Calculated properties

Task: estimate the GGA-PBEsol result for a neutral vacancy on the As sublattice in zinc-blende gallium arsenide (32-atom host supercell, Ga-rich regime) (remark: doubtful).
Answer: formation energy 2.7 eV